Calculated properties

DFT (r2SCAN) run on Na2AuBi (Cmcm), Sn substituting for Bi, 1 in 8 (remark: doubtful) finished: total magnetic moment per cell = 0.408 Bohr magnetons, maximum local spin moment = 0.085 Bohr magnetons
rMS-RPBEl run on indium aluminum antimonide In2Al5Sb7 (No. 44), neutral V(Sb) center (site 1 of 4), 28-atom cell (remark: doubtful) finished: total magnetic moment per cell = 0.332 Bohr magnetons, maximum local spin moment = 0.042 Bohr magnetons
DFT-PBEsol run on chromium titanium hafnium nitride Cr2TiHf2N5 (No. 44) finished: atomic volume = 9.8 Å3/atom
DFT-PBEsol run on intermetallic Ti2Pt3Zn2(10-11) surface (No. 166), 11.2 Å film finished: calculated bandgap = 0.00 eV
DFT (r2SCAN) run on HfSn2GeO8 (Immm), neutral O vacancy (next to 1 Ge, 1 Hf and 1 Sn), 24-atom cell finished: photon energy at which the absorption coefficient reaches 10 μm⁻¹ = 2.640 eV, reflectance R at λ = 589 nm = 15.54 %, RI at 589 nm = 2.301, 589 nm extinction coefficient = 0.000, RI at 193 nm = 2.294, 193 nm extinction coefficient = 0.690
r2SCAN+D3(BJ) run on gold silver telluride Au2AgTe4 (No. 15), neutral Au(i) center, 28-atom cell finished: density of states within about 0.4 eV of the Fermi energy = 0.371 states/eV per atom
PBEsol+DMFT run on HfIrCoIn (F-43m), (110) surface, 6.7 Å film finished: long-time d-shell moment in the paramagnet (maximum over sites) = 0.428 Bohr magnetons, highest instantaneous on-site magnetic moment of the d electrons = 1.492 Bohr magnetons, quasiparticle mass renormalization = 1.359
HISS run on Ni2Se3 (R-3c), (10-11) surface, 5.0 Å film finished: calculated bandgap = 0.00 eV
r2SCAN+D3(BJ)-ATM run on cesium mercury aluminum fluoride CsHgAlF6 (No. 149), neutral V(F) center, 27-atom cell finished: calculated energy separation between the highest filled and lowest empty states = 0.825 eV
HSE12s run on Ir3Co (Imm2), (100) surface, 5.4 Å film finished: density of states within about 0.2 eV of the Fermi energy = 0.388 states/eV per atom, DOS spin polarization near E_F = 10.14 %, maximum local spin moment = 2.633 Bohr magnetons
hybrid DFT (HSE06) run on Ga3Al2PAs4 (P1) finished: calculated widest band gap in the vicinity of the Fermi level = 2.042 eV, calculated energy separation between the highest filled and lowest empty states = 2.042 eV
EAM (force field) run on intermetallic Ta3Mo2Fe (No. 123) finished: incompressibility = 198 GPa